Calculated properties

Rh(C2H4) adsorbed on Rh(211)
functional: rev-vdW-DF2
sum of net atomic Bader charges over the adsorbate: 0.06 e
adsorbate-induced work function change, one adsorbate per 1.07 nm²: -0.36 eV
highest harmonic vibrational frequency of the adsorbate: 3110 cm⁻¹

GeCl4 adsorbate on a fluorinated α-Al2O3(0001) slab, 15.3 bridging F atoms/nm², coverage 0.73 per nm², intact
functional: r2SCAN+rVV10
adsorbate charge state from Bader charge analysis (net charge, electron gain negative): 0.02 e
vacuum energy level shift on adsorption: 0.01 eV

SiH3 on an otherwise clean Mo(110) surface, coverage 0.89 per nm², intact
functional: r2SCAN+rVV10
remark: at best metastable, as a reacted form is lower in r2SCAN+rVV10
adsorbate charge state from Bader charge analysis (net charge, electron gain negative): -0.61 e
ΔWF on adsorption: -0.13 eV
modulus of the adsorbate's Hirshfeld-projected spin magnetic moment: 0.00 μ_B

AlMe3 adsorbed on α-cristobalite SiO2(101) with 4.9 single silanols per nm², coverage 0.61 per nm², intact
functional: r2SCAN+rVV10
adsorbate charge state from Bader charge analysis (net charge, electron gain negative): 0.05 e
vacuum energy level shift on adsorption: 0.26 eV

NH3 adsorbed on Ru(0001) precovered with 1.3 dmbd per nm², 1.59 nm² cell, dmbd: 2,3-dimethylbutadiene
functional: rev-vdW-DF2
sum of net atomic Bader charges over the adsorbate: 0.11 e
adsorption-induced work function shift Δφ: -0.31 eV
highest harmonic vibrational frequency of the adsorbate: 3425 cm⁻¹

1,5-cyclooctadiene adsorbed on bare Cu(111), coverage 1.14 per nm², intact
functional: r2SCAN+rVV10
adsorbate charge state from Bader charge analysis (net charge, electron gain negative): 0.01 e
ΔWF on adsorption: -1.16 eV

CH3C(CH)NCHCHNC(CH)CH3 adsorbed on Al/Ni-terminated NiAl(110)
functional: rev-vdW-DF2
sum of net atomic Bader charges over the adsorbate: -2.36 e
adsorbate-induced work function change, one adsorbate per 1.64 nm²: -0.86 eV
highest harmonic vibrational frequency of the adsorbate: 3058 cm⁻¹

adsorbed Ti(CH3C(CH3)O) on TiN(100) with mixed N/Ti termination
functional: rev-vdW-DF2
sum of net atomic Bader charges over the adsorbate: 0.05 e
adsorbate-induced work function change, one adsorbate per 1.07 nm²: 0.19 eV
highest harmonic vibrational frequency of the adsorbate: 3010 cm⁻¹

TiCl4 on 4H-polytype SiC(0001) whose top Si atoms each carry one OH, coverage 1.02 per nm², intact
functional: r2SCAN+rVV10
remark: an idealized termination
adsorbate charge state from Bader charge analysis (net charge, electron gain negative): 0.01 e
vacuum energy level shift on adsorption: 0.04 eV

SiF3* on the Ni-terminated δ-Ni2Si(100) surface (axes b < a < c)
functional: rev-vdW-DF2
sum of net atomic Bader charges over the adsorbate: -0.14 e
adsorbate-induced work function change, one adsorbate per 1.05 nm²: 0.78 eV
highest harmonic vibrational frequency of the adsorbate: 871 cm⁻¹

BuOH adsorbed on bare α-MoO3(010), coverage 0.77 per nm², intact
functional: r2SCAN+rVV10
adsorbate charge state from Bader charge analysis (net charge, electron gain negative): 0.04 e
vacuum energy level shift on adsorption: -0.43 eV

cyclo-CH2CH2CHCHCH_ads at the Ni/Si-terminated NiSi(111) surface
functional: rev-vdW-DF2
sum of net atomic Bader charges over the adsorbate: -1.72 e
adsorbate-induced work function change, one adsorbate per 1.16 nm²: -0.50 eV
highest harmonic vibrational frequency of the adsorbate: 2982 cm⁻¹

Ir(111) with adsorbed BCl
functional: rev-vdW-DF2
sum of net atomic Bader charges over the adsorbate: 0.22 e
adsorbate-induced work function change, one adsorbate per 1.03 nm²: 0.06 eV
highest harmonic vibrational frequency of the adsorbate: 906 cm⁻¹

(benzene)(1,3-cyclohexadiene)ruthenium adsorbed on amorphous Si2N2O with 1.7 NH2, 3.4 OH and 3.4 NH per nm², coverage 0.85 per nm², intact
functional: r2SCAN+rVV10
remark: one small patch, and a learned potential made the glass; the surface is metastable, as it has a lower form
adsorbate charge state from Bader charge analysis (net charge, electron gain negative): 0.02 e
vacuum energy level shift on adsorption: -0.08 eV

cyclo[CCCHCHCHCH] adsorbed on Mo/N-terminated β-Mo2N(001)
functional: rev-vdW-DF2
sum of net atomic Bader charges over the adsorbate: -1.07 e
adsorbate-induced work function change, one adsorbate per 1.08 nm²: -0.01 eV
highest harmonic vibrational frequency of the adsorbate: 3084 cm⁻¹

CH2CNCH2(ads) on CoSi2(111) with Si termination
functional: rev-vdW-DF2
sum of net atomic Bader charges over the adsorbate: -1.83 e
adsorbate-induced work function change, one adsorbate per 1.12 nm²: -0.53 eV
highest harmonic vibrational frequency of the adsorbate: 3033 cm⁻¹

Mo(cyclo[CCHCHCHCH]) adsorbed on Si-terminated tetragonal MoSi2(112)
functional: rev-vdW-DF2
sum of net atomic Bader charges over the adsorbate: -0.49 e
adsorbate-induced work function change, one adsorbate per 1.24 nm²: -0.35 eV
highest harmonic vibrational frequency of the adsorbate: 3148 cm⁻¹

HfCp2Cl2 adsorbed on amorphous Si3N4 with 4.3 NH2 and 4.3 NH per nm², coverage 0.86 per nm², intact
functional: r2SCAN+rVV10
remark: one small patch, and a learned potential made the glass; the surface is metastable, as it has a lower form
adsorbate charge state from Bader charge analysis (net charge, electron gain negative): -0.02 e
vacuum energy level shift on adsorption: 0.51 eV

cyclo[CCCHCHCH] adsorbed on Si-terminated C49-TiSi2(021) (axes a < c < b)
functional: rev-vdW-DF2
sum of net atomic Bader charges over the adsorbate: -2.21 e
adsorbate-induced work function change, one adsorbate per 1.36 nm²: -0.46 eV
highest harmonic vibrational frequency of the adsorbate: 3126 cm⁻¹

SiMe2(NMe2)2 adsorbed on amorphous HfO2 with 6.7 OH per nm², coverage 0.84 per nm², intact
functional: r2SCAN+rVV10
remark: one small patch, and a learned potential made the glass
adsorbate charge state from Bader charge analysis (net charge, electron gain negative): 0.03 e
vacuum energy level shift on adsorption: -0.35 eV

InMe3 adsorbed on hydroxylated anatase TiO2(001), with 4.7 terminal OH per nm², coverage 0.78 per nm², intact
functional: r2SCAN+rVV10
remark: the real surface's reconstruction is left out
adsorbate charge state from Bader charge analysis (net charge, electron gain negative): 0.00 e
vacuum energy level shift on adsorption: -0.07 eV

Si(OEt)4 adsorbed on Si(111), with one CH3 on each top Si atom, coverage 0.87 per nm², intact
functional: r2SCAN+rVV10
adsorbate charge state from Bader charge analysis (net charge, electron gain negative): -0.02 e
vacuum energy level shift on adsorption: -0.14 eV

W(110) with adsorbed CHNH2
functional: rev-vdW-DF2
sum of net atomic Bader charges over the adsorbate: -0.72 e
adsorbate-induced work function change, one adsorbate per 1.14 nm²: -0.65 eV
highest harmonic vibrational frequency of the adsorbate: 3419 cm⁻¹

Sc(CH3NC(CH3)NCH2)Cp2 adsorbed on Al/Sc-terminated Al3Sc(111)
functional: rev-vdW-DF2
remark: some starts fell apart, so it may be short-lived
sum of net atomic Bader charges over the adsorbate: -0.73 e
adsorbate-induced work function change, one adsorbate per 2.03 nm²: -0.82 eV
highest harmonic vibrational frequency of the adsorbate: 3148 cm⁻¹